Calculated properties

1. Co3Zn5 intermetallic (space group Cmmm): r2SCAN+DMFT at 600 K with a fixed double counting (remark: with mostly assumed scattering) electronic thermal conductivity κ_e in the paramagnetic state at 600 K from DMFT 30.3 W m⁻¹ K⁻¹
2. ScHf3Co8 intermetallic (space group R3m): r2SCAN+DMFT at 600 K with a fixed double counting (remark: with mostly assumed scattering) electronic thermal conductivity κ_e in the paramagnetic state at 600 K from DMFT 21.4 W m⁻¹ K⁻¹